DFT results

PBE0-D3(BJ)//ωB97X-D3(BJ) predicts that the gas-phase reaction Mo(OH)2Cl2 + H2O → Mo(OH)3Cl + HCl (remark: the same calculation in ωB97M-V missed its lab check on activation energies; the saddle lies below the separated products) has an activation enthalpy at 298 K (from separated reactants, triplet path) of -12.6 kJ/mol.

PBEsol gives an ordered alloy with manganese at a site fraction x = 1/8 on the gallium sublattice of As1 Ga1 (space group F-43m) (charge-neutral Ga7MnAs8 cell with F-43m symmetry, sheared on the (111) plane in the [11-2] direction, remaining stresses relaxed to zero) (remark: not checked against measurements; earlier instabilities weren't tested) an ideal shear strength (first peak of the true stress) of 4.14 GPa, an engineering shear strain at the peak stress of 28 % and a change in the ideal shear strength from the pure host's of -17.9 %.

LAK on r2SCAN geometries predicts that an O atom (bonded to 1 Ga and 2 Zn; 2.83 Å from the defect) at an O vacancy holding one H (charge -1; as H on metal; the missing O was bonded to 2 In, 1 Ga and 1 Zn; nearest metals Ga at 1.6 Å, In at 2.1 Å, In at 2.2 Å, Zn at 2.9 Å and Zn at 3.0 Å) in amorphous multicomponent oxide with In, Ga and Zn cations in a mole ratio of 3:2:1 (remark: such values missed their lab check; a learned potential made the glass; it may ionize in a larger cell; metals trap two of the electrons, and in HSE06 such forms are almost never as stable as charge +1) has a quadrupole coupling C_Q of ¹⁷O of -3.27 MHz.

rev-vdW-DF2 predicts that the band of the antisymmetric C-H stretch of CH3 bonded to C (one mode per cell) at the reacting site before the step Et* + H* → C2H6 (earlier: C2H6 dissociates at a bond to H) on bare (111)-oriented Rh (A_cell = 1.0 nm²) has a mean length of the stretching bonds of 1.101 Å.

DD-r2SCAN gives Ba on Hf's site next to F on O's site in monoclinic HfO2 (space group P21/c) (on the O site with 3 Hf neighbours at a mean 2.08 Å, net spin 0 μB at charge +1 and 1 μB at charge 0) (remark: one charge is never the lowest (negative U); such values missed their lab check) a vertical emission energy if radiative (electron capture at charge +1) of 0.65 eV.

PBEsol gives the band of the umbrella of CH3 bonded to N (mixed with the antisymmetric deformation of CH3 bonded to N; 6 modes per cell) at the reacting site after the step La-O-H* + Hf(NMe2)4 → La-O-Hf(NMe2)3* + HNMe2 (earlier: LaCp3 binds at O-H and loses Cp as CpH, then H2O replaces the grafted group's Cp with OH, releasing CpH (twice)) on hydroxylated α-cristobalite SiO2(101) (single silanols, 4.9 OH/nm²) (A_cell = 1.6 nm²) (remark: not checked against measurements; another conformer than in r2SCAN+rVV10; other bonds also changed, which the equation doesn't show; the product may have lower forms; rough, from few k-points) an infrared intensity (per cell, summed over both in-plane directions) of 22 km/mol.

rev-vdW-DF2 gives an ordered monolayer of the carboxylic acid C13H23F3O2 (R-COOH → RCOO* + ½ H2, R = 12,12,12-trifluorododecyl) on bare NiAl(110) surface (packing density 3.46 molecules/nm², 2 per supercell) a number of gauche bonds in the tails of 0 per cell, a mean number of bonds to the surface of 2 per molecule and a mean bond length from the molecule's O to the surface's Al of 1.90 Å.

HISS predicts that an In vacancy with added H near the interface of amorphous HfO2 on amorphous In2O3 (0.8 Å into the amorphous In2O3 from interface 1) (remark: one site in one model; includes a wider rearrangement of the stack; not checked against measurements) has a passivation reaction energy (negative if exothermic) exchanging atoms with H2 molecules (Fermi level at mid-gap of amorphous In2O3) of -2.50 eV.

r2SCAN+rVV10 predicts that a bilayer of GaSe-type GaInSe2 (Se-In-Ga-Se from the bottom) on ZrSe2 sliding from AbC AbbA to AbC BccB stacking (stacking order: bottom → top, anions: uppercase, in-plane lattices: strained to match) (remark: not checked against measurements) has a lattice constant of 3.832 Å, a biaxial strain of the ZrSe2 layer of 1.07 %, a biaxial strain of the GaSe-type GaInSe2 (Se-In-Ga-Se from the bottom) layer of -1.04 %, a magnitude of the electrostatic potential step across a lone GaSe-type GaInSe2 layer on this lattice of 0.293 V, a change in the electrostatic potential step (vacuum above minus below) of -43.8 mV and a switchable 2D polarization (half the magnitude of the change in the vertical dipole per area) of 0.194 pC/m.

HSE06 predicts that the point defect Pd(i) in B4 C1 (space group Cm) (remark: a lower state may be missing; a charge may not be stable; this method missed its lab check) has a highest stable charge of 2 e.

r2SCAN-D4//ωB97X-D3(BJ) predicts that the gas-phase dissociative ionization of CoCl2(thf) forming THF⁺ and neutral CoCl2 plus 2 e⁻ (thf: tetrahydrofuran) (remark: not checked against measurements) has a thermochemical threshold energy at 0 K of 9.90 eV.

r2SCAN gives an O atom (bonded to 1 In, 1 Ga and 1 Zn; 2.57 Å from the defect) at interstitial H (charge -1; as a hydroxyl; nearest metals Ga at 2.5 Å, Ga at 2.6 Å, In at 2.8 Å, Ga at 2.8 Å and Ga at 3.6 Å) in amorphous multicomponent oxide with In, Ga and Zn cations in a mole ratio of 1:4:1 (remark: not checked against measurements; a learned potential made the glass; metals trap two of the electrons, and in HSE06 such forms are almost never as stable as charge +1; without the cell's charged background, about 0.2 eV higher per unit of positive charge; with the core hole its sign may differ) an initial-state O 1s binding-energy shift (relative to its element's mean in the defect-free film) of -0.29 eV and an initial-state O 1s binding-energy shift (relative to the same atom without the defect) of -0.13 eV.